First-principles data

Crystal  Space group  lab value  Method  Remark  Energy of formation [eV per atom]
Nd₂Mn₃Sn₂Ge₃  Ibam  -  GGA-PBE  -  -0.3
CaGaSnH  P3m1  -  DFT-LDA  -  -0.5
Li2GeWTe6  R3  -  GGA-PBEsol  -  -0.2
La₃Ni₂Ga₉  Immm  -  GGA-PBE  -  -0.6
Ba₂Hf₂P₃Br₃  P6̄m2  -  GGA-PBE  -  -1.3
RuRh₄Al₅  P4/m  -  BLYP  doubtful: it includes the strain energy of another functional's geometry  -1.0
MgCr₃Ni₄O₁₂  Im3̄  -  PBE+U  -  -1.4
CoNi₃  R3̄m  -  r²SCAN  doubtful: it includes the strain energy of another functional's geometry  0.0
LiMn₃Fe₄O₁₂  Im3̄  -  PBE+U  -  -1.7
SnCdO2  P4mm  -  MACE-MPA-0 (machine-learned potential)  doubtful: it includes the strain energy of another functional's geometry  -1.1
SrCaZr₂O₆  Pmm2  -  GGA-PBEsol  -  -3.3
In₂CO  R3̄m  -  DFT-LDA  doubtful: it includes the strain energy of another functional's geometry  -0.1
CaSrTi2O6  P4mm  -  r²SCAN  -  -3.4
W₃O₅Se₄  Amm2  -  r²SCAN  doubtful: it includes the strain energy of another functional's geometry  -1.1
Co₂Pt₂GeSi₃  Pm  -  GGA-PBE  doubtful: it includes the strain energy of another functional's geometry  -0.5
PdPtGe₂  Pmn2₁  -  MACE-MPA-0 (machine-learned potential)  -  -0.5
Mn₆IrNiN₂  P4/mmm  -  DFT-LDA  -  -0.3
Ba₃Ca  P6₃/mmc  -  PET-OMAD-S (machine-learned potential)  -  0.0
Ba₂FeTaO₆ (barium iron tantalate)  P4/mmm  -  DFT-LDA  not the ground state; doubtful: it includes the strain energy of another functional's geometry  -2.9
Mn7FeNi8  Fmmm  -  MACE-MPA-0 (machine-learned potential)  doubtful: it relaxed to a cell whose proportions differ from the given one's by over 8%  0.0
rutile platinum dioxide  -  PtO2 (phase not stated): formation enthalpy = -133.98 kJ/mol (298 K)  rSCAN  doubtful: it includes the strain energy of another functional's geometry  -0.6
InAlSb₂  P4̄m2  -  PET-OMAD-S+D3(BJ) (machine-learned potential)  -  0.0
Hf₂N₂O  Cc  -  MACE-MPA-0 (machine-learned potential)  -  -2.3
SnSSe  P3m1  -  r2SCAN+rVV10  doubtful: it includes the strain energy of another functional's geometry  -0.5
hexagonal boron nitride  -  formation enthalpy = -254 kJ/mol (hexagonal (graphite-like))  SevenNet-l3i5 (machine-learned potential)  doubtful: it includes the strain energy of another functional's geometry  -1.3
TaNb₂N₃  Immm  -  MACE-MPA-0 (machine-learned potential)  -  -1.0
AgCu4Al5  C2/m  -  GGA-PBE  -  -0.2
Sr₂HfSnO₆  P4/mmm  -  GGA-PBE  doubtful: it includes the strain energy of another functional's geometry  -2.7
Al2InN3  P-3m1  -  r²SCAN  -  -0.8
W₂Cr  P3̄m1  -  GGA-PBEsol  -  0.5
Cd₆Se₅Te  R3  -  r2SCAN+D3(BJ)  doubtful: it includes the strain energy of another functional's geometry  -0.7
Ag₂SnBr₆  Fm3̄m  -  DFT-LDA  -  -0.4